First-principles data

AlKSe2 (C2/c, monoclinic) by DFT (PBEsol) -> VRH shear modulus G 8.25 GPa, VRH Young's modulus 21.27 GPa, polycrystalline Poisson's ratio ν (Hill average) 0.289, longitudinal wave speed cL in a polycrystal 2.947 km/s, aggregate shear-wave velocity VS 1.606 km/s, elastic-constant Debye temperature TD 173.5 K
Sr3PtAl2InSn2 (Amm2) by MACE-MPA-0 (machine-learned potential) -> VRH shear modulus G 24.83 GPa, VRH Young's modulus 63.51 GPa, highest phonon frequency at q = 0 for the cell used in the calculation 247.6 1/cm, mixing energy relative to Sr3PtIn3Sn2 and Sr3PtAl3Sn2 in the P-62m structure -4.379 meV/atom, polycrystalline Poisson's ratio ν (Hill average) 0.279, longitudinal wave speed cL in a polycrystal 3.676 km/s
InCdRbI4Br2 (C2, monoclinic) by MACE-MPA-0+D3(BJ) (machine-learned potential) -> VRH shear modulus G 4.09 GPa, VRH Young's modulus 11.20 GPa, highest phonon frequency at q = 0 for the cell used in the calculation 169.3 1/cm, mixing energy relative to RbCdInBr6 and RbCdInI6 in the P312 structure -2.993 meV/atom, polycrystalline Poisson's ratio ν (Hill average) 0.369, longitudinal wave speed cL in a polycrystal 2.100 km/s
Y5LuRu4Ni2 (I4/mmm) by PET-OMat-S (machine-learned potential) -> VRH shear modulus G 40.42 GPa, VRH Young's modulus 106.9 GPa, highest phonon frequency at q = 0 for the cell used in the calculation 200.1 1/cm, mixing energy relative to Y3Ru2Ni and Lu3Ru2Ni in the P4/mmm structure 0.543 meV/atom, polycrystalline Poisson's ratio ν (Hill average) 0.322, longitudinal wave speed cL in a polycrystal 4.345 km/s